We ran HSE06+D3(BJ) on C4Cl4S3 in P-1 and found that its calculated band gap is 3.04 eV.
We ran GGA-PBEsol on RhV7 in Im-3m, #229 and found that its calculated band gap is 0.00 eV.
We ran rev-vdW-DF2 on O4PtSn in Cmmm, #65 and found that its heat of formation is -1.21 eV/atom.
When Co4PdSc5 in P4/mmm, #123 ((001)-plane biaxial strain: -2%) is calculated with r²SCAN, the near-Fermi-level density of states (DOS, window half-width ≈ 0.2 eV) is 0.368 states/eV per atom and the average in-plane normal stress (+ tensile, − compressive) is -4.753 GPa.
We ran GW (G₀W₀@HSE06) on CdPb2S2Se in Imm2, #44 (+1.5% shear, axes [001] and [100]) and found that its calculated lowest direct bandgap is 1.801 eV.
We ran r²SCAN on In2BSbAs2 in Imm2 (-0.5% uniaxial strain along [100]) and found that its V/N is 24.9 Å³ per atom.
When CrFe2Ni9 in P4/mmm, #123 is calculated with LDA, the total magnetic moment per atom is 0.92 μ_B/atom.
We ran r²SCAN+D3(BJ)-ATM+SOC on Kr in Im-3m, #229 and found that its calculated band gap is 7.81 eV. Measurements on Kr (solid) find a band gap of 11.6 eV (direct).
When Nb2NiSb in P2_1/m, #11 is calculated with SG4, the near-Fermi-level density of states (DOS, window half-width ≈ 0.2 eV) is 0.764 states/eV per atom.
When Nb8Ni in Fmmm, #69 (under an applied pressure of 4 GPa) is calculated with r²SCAN, the near-Fermi-level density of states (DOS, window half-width ≈ 0.2 eV) is 0.953 states/eV per atom.
We ran r²SCAN on CuPb4S2Te3 in I4mm, #107 and found that its near-Fermi-level density of states (DOS, window half-width ≈ 0.2 eV) is 0.369 states/eV per atom.
When LaSb in P6_3/mmc, #194 is calculated with GGA-PBEsol, the near-Fermi-level density of states (DOS, window half-width ≈ 0.2 eV) is 0.205 states/eV per atom, the avg. Fermi velocity vF is 3.510 10⁵ m/s and the relative total energy (P4/mmm phase taken as zero) is -60.80 meV per atom.
When Ca4GeNi4Si3 in R3, #146 is calculated with GGA-PBEsol, the V/N is 18.8 Å³ per atom.
When Al2Lu3NY3 in Fmm2, #42 is calculated with PET-MAD-S 1.6 (machine-learned potential) (remark: without LO-TO splitting), the highest Γ-point phonon frequency is 446 cm^-1.
When Al2Co in Fddd, #70 (keeping the CoCd2 lattice) is calculated with r²SCAN, the calculated band gap is 0.00 eV.
We ran r²SCAN on AlIrMnNi in Pmmm, #47 (remark: doubtful: it relaxed to a cell whose proportions differ from the given one's by over 8%) and found that its calculated band gap is 0.00 eV.
We ran HSE06+BSE on AlAuS2 in P4_2/m, #84 and found that its binding energy of the lowest zero-momentum exciton is 1.075 eV, its spectral position of the lowest-energy bright exciton is 4.132 eV and its refractive index at 589 nm including excitonic effects is 2.217.
We ran PET-OMat-S (machine-learned potential) on Mo5Nb6Pt in Immm, #71 and found that its min. optical phonon freq. at Γ (imag. as negative) is 105.9 cm^-1.
We ran GGA-PBEsol on FeLi2Ni in P4mm, #99 and found that its min. optical phonon freq. at Γ (imag. as negative) is 153.6 cm^-1.
We ran r²SCAN on Ge11PbSi2 in R3m, #160 and found that its V/N is 23.6 Å³ per atom.
When FeAl5 in P-62m is calculated with SevenNet-0 (machine-learned potential), the V/N is 14.4 Å³ per atom.
We ran RPA@PBEsol on Fe3Ni in P4/mmm (remark: doubtful: it includes the strain energy of another functional's geometry) and found that its heat of formation is -0.04 eV/atom.
When Ge2Ni2RuW in P4mm, #99 is calculated with PET-OMat-S (machine-learned potential), the heat of formation is 0.01 eV/atom.
We ran rVV10 on C6H18N8O6S2 in P-1 and found that its bulk elastic modulus is 24 GPa.